DFT results

Q: What does AM05 give for ordered LaNiSn0.5Si0.5As (space group P4mm)?
A: The formation enthalpy is -0.8 eV atom⁻¹.

Task: estimate the DFT (r2SCAN) result for K2TeO4 (space group I4/mmm).
Answer: c13 30.11 GPa, c33 115.5 GPa, c44 19.07 GPa, Poisson's ratio (Hill) 0.265, longitudinal wave velocity of the polycrystalline aggregate 5.625 km s⁻¹ and polycrystalline shear wave velocity 3.181 km s⁻¹